First-principles data

ZrNbAlC(11-20) (P-6m2, No. 187), 4.8 Å thick film | DFT-PBEsol | surface formation energy: 2.44 J m⁻²
MgCd3Hg2Te6 (P3m1, No. 156), neutral Te antisite on the Cd site (Te_Cd) (site 3 of 3), 36 atoms/cell | DFT-HSE06 | computed maximum gap around the Fermi energy: 0.790 eV | computed highest occupied to lowest unoccupied eigenvalue gap: 0.790 eV
ZrTaIr2(1 1 0) (P4/mmm, No. 123), 8.4 Å thick film | optB88-vdW (remark: doubtful: it includes the strain energy of another functional's geometry) | surface formation energy: 2.53 J m⁻²
ReFe2Al3 (P2/m, No. 10) | PET-OMat-S (machine-learned potential) | cell volume per atom: 12.9 Å3/atom
Mg2Au3Bi(1 0 1) (P4/mmm, No. 123), 15.8 Å thick film | rVV10 | D(E) averaged from about 0.2 eV below to about 0.2 eV above EF: 0.391 states/eV per atom
Au3Cu7(1 0 0) (C2/m, No. 12), 13.3 Å thick film | DFT-PBEsol | surface formation energy: 1.57 J m⁻²
BaAg2SnS2Se2 (C2, No. 5) | DFT-HSE06 | computed bandgap energy: 1.22 eV
PuNiC2 (Amm2, No. 38) | DFT-PBEsol | unit cell dimension a: 3.582 Å | lattice parameter b: 4.501 Å | lattice parameter c: 5.931 Å
MgLaNi2Ga2(11-20) (P-3m1, No. 164), 6.3 Å thick film | DFT-PBEsol | work function φ: 3.97 eV
MgZn4S4Se(1 0 0) (Imm2, No. 44), 5.8 Å thick film | DFT-PBEsol | computed bandgap energy: 2.00 eV
CaBi2ZrO6 (R3), Cd substituting for Bi (site 2 of 2), 1 in 8 | SOGGA | total magnetic moment per cell: 0.999 μ_B | maximum spin magnetic moment on a single atom: 0.067 μ_B
SnTiNb2S8 (C2, No. 5) | GFN1-xTB (tight binding) | D(E) averaged from about 0.4 eV below to about 0.4 eV above EF: 1.050 states/eV per atom
V2ReMoS8 (Pmm2, No. 25), neutral H interstitial defect (H_i), 24 atoms/cell | DFT-r2SCAN | D(E) averaged from about 0.4 eV below to about 0.4 eV above EF: 0.166 states/eV per atom
Co4NiAg3 (Pmm2, No. 25), Fe incorporated on the Ni sublattice (Fe_Ni), site fraction 1/4 | DFT-r2SCAN | D(E) averaged from about 0.4 eV below to about 0.4 eV above EF: 0.683 states/eV per atom | spin polarization near the Fermi level: -58.75 % | total magnetic moment per cell: 34.95 μ_B | maximum spin magnetic moment on a single atom: 3.141 μ_B
TaVO5 (Pmc21, No. 26), neutral vanadium antisite on the Ta site, 28-site supercell, all Δμ = 0 relative to the elemental phases | optB88-vdW (remark: doubtful: it includes the strain energy of another functional's geometry) | formation energy E_f: 1.73 eV
2H-silicon carbide, Sn incorporated on the Si sublattice (Sn_Si), site fraction 1/24 | mBJ | E_onset (α = 10 μm⁻¹): 5.575 eV | reflectivity at 589 nm: 19.04 % | refractive index at 589 nm: 2.549 | 589 nm extinction coefficient: 0.000 | refractive index at 193 nm: 3.976 | 193 nm extinction coefficient: 0.785
Bi2Sb4S4Te5 (Cm, No. 8), 2D sheet, 2 monolayers | rVV10 | cleavage energy Ecl: 0.40 J m⁻²
Ag2GaBS4(1 0 0) (I-4, No. 82), 13.7 Å thick film | DFT-HSE06 | surface formation energy: 0.66 J m⁻²
AlGa7B16 (P6/mmm) | DFT-PBEsol | cell volume per atom: 9.2 Å3/atom
Ca3NiGa3 (P-1), Sc substituting for Ca (next to 6 Ga and 2 Ni), 1 in 12 | DFT-r2SCAN | D(E) averaged from about 0.4 eV below to about 0.4 eV above EF: 0.609 states/eV per atom
In6AlP2As5 (Cm), neutral In-on-P antisite (next to 4 In), 42-atom cell | DFT-r2SCAN (remark: doubtful: the moment doesn't fit the electron count, so bands are partly filled on this k-mesh) | total magnetic moment per cell: 1 μ_B | maximum spin magnetic moment on a single atom: 0.137 μ_B
Pb3SnSeTe3 (Pmm2, No. 25), neutral interstitial Te (Te_i), 32 atoms/cell | BLYP | computed maximum gap around the Fermi energy: 0.245 eV | computed highest occupied to lowest unoccupied eigenvalue gap: 0.245 eV
NdTeCl, slab cut parallel to the (001) plane, ~8 Å thick, outermost Te replaced by S | DFT-PBEsol | ionisation energy: 5.53 eV
ferroelectric RDP (rubidium dihydrogen phosphate) | DD-r2SCANH | computed maximum gap around the Fermi energy: 9.999 eV | computed highest occupied to lowest unoccupied eigenvalue gap: 9.999 eV